| compound | symmetry | system | method | remark | energy of substitution [eV] |
|---|---|---|---|---|---|
| tetragonal MgZnO2 | P-4m2 | Mg-site Al, 1 in 8 | DFT (PBE) | doubtful | -0.2 |